First-principles data

the pre-reaction adduct of CH<sub>3</sub>C(O)OH with the OSiH<sub>2</sub>OSiH<sub>2</sub>OSiH<sub>2</sub> ring en route to CH<sub>3</sub>C(O)OSiH<sub>2</sub>OSiH<sub>2</sub>OSiH<sub>2</sub>OH in the gas phase (singlet; second reactant: a molecular model of a siloxane ring of three Si; surface modeled: silica) was studied in ωB97X-D3(BJ), where its H-O bond length (bond that breaks during the reaction) equals 0.98 Å, its H–O Mayer BO (bond cleaved in the reaction) equals 0.93, its Si-O bond length (bond that breaks during the reaction) equals 1.66 Å, its Si–O Mayer BO (bond cleaved in the reaction) equals 1.04, its H–O distance (bond formed in the reaction) equals 1.96 Å and its H–O Mayer BO (bond made in the reaction) equals 0.05.
Disorder due to antisite defects in Al<sub>3</sub>Ir in #194 (direction-averaged, atomic motion neglected, long-range order 0.00, ordered limit 1, random limit 0) was studied in r²SCAN + Kubo-Greenwood on PBEsol geometries (remark: not checked against measurements; the perfect host distorts too; the lattice partly rebuilt itself on relaxing; a cell changed shape, which a film might not allow; not fully relaxed), where its residual electrical resistivity equals 206 μΩ·cm.
SiHCH<sub>3</sub>* dissociation to CH<sub>3</sub>* + SiH* on Mo<sub>3</sub>Si(110)-Si was studied in r²SCAN+rVV10//rev-vdW-DF2 (remark: the same calculation in rev-vdW-DF2 missed its lab check), where its barrier height from the adsorbed reactant to the transition state equals 1.28 eV.
Within ωB97M-V//ωB97X-D3(BJ), the gas-phase dissociation MoO2(OMe)2⁺ → MoO(OMe)2⁺ + O (remark: not checked against measurements) is found to have a dissociation energy D_0 of 3.45 eV.
the gas-phase reaction Ge(dmap)2 + H2O → Ge(OH)(dmap) + Hdmap (dmap: 1-dimethylamino-2-propoxo) was studied in transition-state theory on CCSD(T)//PBE0-D3(BJ) (remark: not checked against measurements; the barrier from the reactants' complex may be much higher), where its log10(k<sub>obs</sub>/s⁻¹) under pseudo-first-order conditions, 100 Pa co-reactant, 200 °C equals -4.9, its log10(k<sub>obs</sub>/s⁻¹) under pseudo-first-order conditions, 100 Pa co-reactant, 300 °C equals -3.7 and its log10(k<sub>obs</sub>/s⁻¹) under pseudo-first-order conditions, 100 Pa co-reactant, 400 °C equals -2.8.
Within rev-vdW-DF2, the CH adsorbate on the N/Ti-terminated TiN(100) facet is found to have a net Bader charge of the adsorbate of -0.28 e, a work function change upon adsorption at one adsorbate per 1.07 nm² of 0.20 eV and an ω<sub>max</sub> of the adsorbate (harmonic) of 2890 cm⁻¹.
Within TASK on r²SCAN geometries, tetragonal SnO<sub>2</sub> (P42/mnm) with 6.25% of the Sn atoms replaced by Ta (1.7×10²¹ cm⁻³) (neutral dopants arranged periodically, fixed undoped r2SCAN cell, without spin-orbit interaction) (remark: not checked against measurements; dopant states pin the Fermi level, so the carrier count is an estimate) is found to have a mean energy of the third-lowest Ta d level in the conduction band (above the valence band edge) of 5.22 eV, a bottom of the third-lowest Ta d level in the conduction band (above the valence band edge) of 4.80 eV, a top of the third-lowest Ta d level in the conduction band (above the valence band edge) of 5.51 eV, a filling of the third-lowest Ta d level in the conduction band of 0.0 % and a share on Ta of the third-lowest Ta d level in the conduction band of 66 %.
the gas-phase dissociation GaH2(SMe) → GaH2 + SMe was studied in CCSD(T)//ωB97X-D3(BJ) (remark: not checked against measurements), where its bond strength (BDE, 0 K) equals 3.58 eV.
The reaction O-H* + Ru(tmm)(CO)3 → O-Ru(CO)3(tmm·H)* (Ru(tmm)(CO)3 = tricarbonyl(trimethylenemethane)ruthenium) at a full inhibitor layer of pivalic acid (bound by tBuCOOH + OH* → C5H9O2* + H2O; 0.7 per nm²) on methylated amorphous SiO2 (a model of SiOCH), with 2.8 Si-CH3 and 1.4 OH per nm² (1.45 nm² cell, gas at 10 Pa) was studied in transition-state theory on HSE06-D3(BJ)//r²SCAN+rVV10 (remark: not checked against measurements; one patch of a glass that a learned potential made; the slab may have a lower form; with estimated vibrations), where its E<sub>a</sub>(from adsorbed state, 250 °C) in the Arrhenius rate law equals 1.56 eV, its decadic logarithm of the rate coefficient in s⁻¹ for reaction out of the adsorbed state at 250 °C equals -1.9, its log10 k<sub>r</sub> (reverse reaction, k<sub>r</sub> in s⁻¹) at 250 °C equals 3.6 and its log₁₀ of the forward reaction rate per surface site (s⁻¹) at 250 °C, back reaction ignored equals -10.3.
Within r²SCAN+rVV10, zinc and titanium co-doped GaN, rocksalt phase, at 8.33% and 8.33% of the cation sites, respectively (cell and ions relaxed to zero stress, single Ga<sub>40</sub>Zn<sub>4</sub>Ti<sub>4</sub>N<sub>48</sub> SQS cell) (remark: not checked against measurements) is found to have an a-axis lattice constant of 4.225 Å.
Within PBE0-D3(BJ), gaseous TaH(OEt)4 is found to have a Ta-H bond distance, center to ligand of 1.783 Å, a Ta-O bond distance, center to ligand of 1.890 Å, an intrinsic atomic orbital partial charge on the central tantalum of 1.64 e and a net Bader charge on the Ta center of 2.82 e.
Within transition-state theory on rev-vdW-DF2//r²SCAN+rVV10, the reaction Hf(NMe2)4 → Hf(NMe2)3* + NMe2* (Hf(NMe2)4 = tetrakis(dimethylamido)hafnium) at a full inhibitor layer of 1,3-dimethylimidazol-2-ylidene (bound by IMe → C5H7N2* + ½ H2; 3.4 per nm²), less one molecule per cell, on W(110) (clean surface) (1.48 nm² periodic slab, gas held at 10 Pa) (remark: not checked against measurements; the product can fall back, so it assumes a further step that takes 1 s; with estimated vibrations) is found to have a log₁₀ of the net reaction rate per surface site (s⁻¹) at 150 °C, side reactions ignored of -28.6, a log₁₀ of the net reaction rate per surface site (s⁻¹) at 250 °C, side reactions ignored of -26.9 and a log₁₀ of the net reaction rate per surface site (s⁻¹) at 350 °C, side reactions ignored of -25.7.
a Mo vacancy in a stack of amorphous Al2O3 between Mo(110) electrodes (in the electrode's outer plane at interface 1, at a site bonded to 3 Al + 10 Mo, 8.9×10¹³ per cm²) was studied in LAK (remark: one site in one model; the defect moves or rebonds away from this site; includes a wider rearrangement of the stack; only its sign was checked against measurements), where its change in the barrier to electrons at the gate electrode (positive when the effective work function goes up) equals 0.47 eV.
Within r²SCAN, carbon at the silicon position (C<sub>Si</sub>) in Hf<sub>2</sub>Si (dihafnium silicide) in #140 (remark: not checked against measurements) is found to have a relative formation energy of C (most stable site = 0) under extreme Hf-rich conditions, at which a native defect forms at no energy cost of 0.00 eV, a relative formation energy of C (most stable site = 0) under extreme Si-rich conditions, at which a native defect forms at no energy cost of 2.47 eV and a defect formation energy relative to the lowest-energy C site, with chemical potentials halfway between their extremes of 0.25 eV.
Within rev-vdW-DF2, *CH<sub>3</sub>CHC(O)CHC → *CH<sub>2</sub>CHC(O)CHC + *H over Ru(0001) is found to have a carbon-hydrogen distance in the activated complex (bond being broken) of 1.37 Å, a magnitude of the imaginary frequency at the transition state in the rigid-slab approximation of 396 cm⁻¹, a net Bader charge of the adsorbate at the transition state of -1.01 e and a zero-point vibrational energy correction to the forward reaction barrier of -0.12 eV.
Within ωB97M-V/SMD//B3LYP-D4 with no outer waters, aqueous [Sn(C6H6O7)(OH)2(H2O)2] (distorted octahedral, singlet, ligand bound by 1 alcohol O and 1 carboxyl O, protonated at carboxyl O ×2; ligand, in any protonation state: citrate) is found to have a Wiberg bond order from Sn to the ligand's alcohol O of 0.50, a WBI of the Sn–O bond to the ligand's carboxyl group of 0.42, a minimum Sn–OH Wiberg bond order of 0.63, a Sn–OH Wiberg bond order (highest value) of 0.66, a lowest Sn–O(H2O) WBI of 0.31 and a max. WBI(Sn–OH2) of 0.32.